DFT results

At the r2SCAN+SOC level, positive charge carriers (holes) in WC-type NbN (remark: The undoped crystal's own electrons and holes change the coefficient by 10 μV/K or more up to 10²⁰ per cm³ at 300 K, up to 10²¹ at 600 K and up to 10²¹ at 900 K, and the second set's often at heavier doping and lower temperature too. Those values hang on the overlap, and on giving electrons and holes the same relaxation time. r2SCAN can close a real gap. HSE06 gives these bands no gap) shows a Seebeck coefficient at 900 K and a carrier concentration of 1e+18 cm⁻³ of 61 μV K⁻¹, a Seebeck coefficient at 900 K and a carrier concentration of 1e+19 cm⁻³ of 61 μV K⁻¹, a Seebeck coefficient at 900 K and a carrier concentration of 1e+20 cm⁻³ of 67 μV K⁻¹ and a Seebeck coefficient at 900 K and a carrier concentration of 1e+21 cm⁻³ of 93 μV K⁻¹. According to r2SCAN+U, Bi$_{2}$MnF$_{12}$ (space group P1) (T = 300 K) has a lattice thermal conductivity along the a axis within a single 100 nm grain of 0.90 W/(m K), a κ$_{L}$ ∥ b (within one 100 nm grain) of 0.53 W/(m K) and a lattice thermal conductivity κ$_{L}$ of an individual 100 nm crystallite along the c axis of 0.78 W/(m K). According to DFT (r2SCAN), MgZnGeO$_{4}$ (space group P4$_{1}$22) (T = 600 K) has a 50% quantile of the κ$_{L}$-weighted phonon frequency distribution for a 100 nm grain size of 82 1/cm and a 90% quantile of the κ$_{L}$-weighted phonon frequency distribution for a 100 nm grain size of 201 1/cm. According to HSE06+SOC, positive charge carriers (holes) in CaNbVO$_{6}$ (space group P$\bar{3}$1c) has a peak thermoelectric power factor per relaxation time at room temperature of 21 ×10¹⁰ W/(m K² s), a peak thermoelectric power factor per relaxation time at 600 K of 30 ×10¹⁰ W/(m K² s) and a peak thermoelectric power factor per relaxation time at 900 K of 33 ×10¹⁰ W/(m K² s).